According to r2SCAN, Cu at the Σ3 (112)[1-10] symmetric tilt grain boundary of bcc Mo (segregation site: most open Mo, boundary area per solute atom = 0.73 nm²) (remark: this method missed its lab check) has an energy change on moving the solute from a substitutional site in bulk Mo to the segregation site of -0.05 eV.